First-principles data

tetragonal Ga1 Hf2 Pt2 Sb1 (I-42d)
functional: DFT-LDA
theoretical direct gap Eg,dir: 0.945 eV

monoclinic S2 Sn1 (P2_1)
functional: HSE
theoretical direct gap Eg,dir: 2.671 eV
lab value: S2 Sn1 (CdI2 type (C6), P-3m1): smallest direct gap 2.88 eV (direct transition, optical absorption)

triclinic Ag1 In1 P2 S1 Se5 (P1)
functional: GW (G0W0@PBEsol)
theoretical direct gap Eg,dir: 1.851 eV

In3AlSb4 (P3m1)
functional: HISS+SOC
theoretical direct gap Eg,dir: 0.858 eV

monoclinic Ca5 Mg1 S1 Se5 (Cm)
functional: GW (G0W0@r²SCAN)
theoretical direct gap Eg,dir: 4.501 eV

monoclinic Pt1 S4 Se2 Sn2 (C2/m)
functional: r²SCAN
theoretical direct gap Eg,dir: 1.353 eV

hexagonal Ca1 Li1 P1 (P6_3/mmc)
functional: HSE
theoretical direct gap Eg,dir: 2.420 eV

Sc2Se2Te (Immm)
functional: CAM-B3LYP
theoretical direct gap Eg,dir: 4.785 eV